tetragonal InAl2P2Sb in #119
functional: rSCAN
hole effective mass mh* harmonically averaged over directions: 0.240 m0

indium(III) phosphide
functional: SCAN
hole effective mass mh* harmonically averaged over directions: 0.159 m0
lab value: hole mass = 0.4 m_e (averaged)

3C-silicon carbide in #216
functional: LDA
hole effective mass mh* harmonically averaged over directions: 0.493 m0
lab value: hole mass = 0.45 m_e (3C)

magnesia, 3 GPa
functional: r2SCAN+D4
hole effective mass mh* harmonically averaged over directions: 0.897 m0

aluminum arsenide, ε_biax = -2.4% in the (110) plane, all other strains zero
functional: PBE+D4
hole effective mass mh* harmonically averaged over directions: 0.259 m0
E(ε) − E(0): 15.49 meV/atom
average in-plane normal stress (+ tensile, − compressive): -4.698 GPa

LiNO3 in R-3c
functional: PBE+D3
remark: doubtful
hole effective mass mh* harmonically averaged over directions: 3.668 m0

tetragonal BeZnS2 in #115
functional: r2SCAN
hole effective mass mh* harmonically averaged over directions: 0.461 m0

CaCN2 in R-3m
functional: PBEsol
hole effective mass mh* harmonically averaged over directions: 0.821 m0

rhombohedral GaAlN2 in #160, -1.6% (0001) biaxial strain
functional: rev-vdW-DF2
hole effective mass mh* harmonically averaged over directions: 0.508 m0
E(ε) − E(0): 8.502 meV/atom
average in-plane normal stress (+ tensile, − compressive): -7.756 GPa

trigonal CaZn2As2 in #164, 6 GPa
functional: PBE
hole effective mass mh* harmonically averaged over directions: 0.158 m0

zinc-blende BP in F-43m
functional: PBE
hole effective mass mh* harmonically averaged over directions: 0.282 m0

rock-salt magnesium sulphide
functional: PBE
hole effective mass mh* harmonically averaged over directions: 0.498 m0